First-principles data

NaGe₂N₃ (space group #36), -1.5% uniaxial strain along [010] / optB88-vdW / calculated band gap E_g: 2.41 eV
Rb2PdTe2 (space group Immm), -1.5% biaxial strain in the (001) plane / revTPSS / calculated band gap E_g: 0.61 eV